DFT results

At the r2SCAN level, Hf4Co2NiPt [Pm] (at 20 GPa) shows a longest Ni bond length in the first coordination shell of 2.656 Å and a ΔV/V of -9.135 %. According to r²SCAN+rVV10, NiN4H6O4 [C2/m] (at 4 GPa) has a longest Ni bond length in the first coordination shell of 1.879 Å and a ΔV/V of -15.63 %. According to r2SCAN, Pt2AgNiSi4 [Pm] (+3% biaxial strain in the (001) plane) has a longest Ni bond length in the first coordination shell of 3.033 Å and a strain component in the direction normal to (001) of -2.914 %. According to r2SCAN, Ir2NiCuAl6 [Amm2] (at 5 GPa) has a longest Ni bond length in the first coordination shell of 3.086 Å and a ΔV/V of -2.698 %. At the PBEsol level, Fe7Ni [Pmmm] (+1% biaxial strain in the (100) plane) shows a longest Ni bond length in the first coordination shell of 2.445 Å and a strain component in the direction normal to (100) of -1.200 %. According to r²SCAN+D3(BJ), C8H5NiS5 [P21] (at 1.5 GPa) has a longest Ni bond length in the first coordination shell of 2.125 Å and a ΔV/V of -8.609 %. At the r2SCAN level, Ni5Sn [Cmmm] (+3% biaxial strain in the (001) plane) shows a longest Ni bond length in the first coordination shell of 2.695 Å and a strain component in the direction normal to (001) of -4.057 %. At the PBEsol level, Co4FePtNi12 [P-1] (-1% uniaxial strain along [100]) shows a longest Ni bond length in the first coordination shell of 2.605 Å and a mean lateral strain ε_lat of 0.293 %.